First-principles data

Ca4Ir (Pm-3m, cubic), neutral Ir-site vacancy (V_Ir), 40-atom simulation cell, Ca-rich chemical potentials; r2SCAN+SOC (remark: doubtful); defect formation enthalpy ΔHf: -0.4 eV
In6AlP4As3 (Cm, monoclinic), neutral As-on-P antisite defect (As_P) (site 4 of 4), 42-atom cell, chemical potentials of the pure elements; r²SCAN; defect formation enthalpy ΔHf: 0.1 eV
ordered GaSe0.375S0.625 (P3m1, trigonal), neutral Se-site vacancy (V_Se) (site 2 of 3), 48-atom cell, chemical potentials of the pure elements; PET-OMat-S+D3(BJ) (machine-learned potential); defect formation enthalpy ΔHf: 2.4 eV
uranium diboride (P6/mmm, hexagonal), neutral B-site vacancy (V_B), 36-atom simulation cell, U-rich chemical potentials; GGA-PBEsol; defect formation enthalpy ΔHf: 2.7 eV